First-principles data

Compound  Symmetry  Case  Functional  Result
ordered Hf0.5Ti0.5O2  Cm, monoclinic  neutral vacant Hf site (VHf) (site 2 of 2), 36 atoms/cell  DFT-PBE  maximum atom-resolved spin moment 0.573 μB
YScO3  P-1  neutral Y vacancy, 30-atom cell, from the pure elements  DFT (r2SCAN)  ΔEf 12.97 eV